Within BEEF-vdW, the (110) surface of Ni3Cu7 (C2/m) (10.2 Å film) (remark: doubtful: it includes the strain energy of another functional's geometry) is found to have a surface energy γ of 1.75 J/m².
Within optB88-vdW, the (001) facet of V4W3 intermetallic (I4/mmm) (10.6 Å slab) (remark: doubtful: it includes the strain energy of another functional's geometry) is found to have a surface energy γ of 3.97 J/m².